Simulation summary

crystal	symmetry	case	theory	surface energy per unit area [J/m^2]
Mn4Fe2Ga3	P-3m1	(0001) surface	DFT-r2SCAN	1.44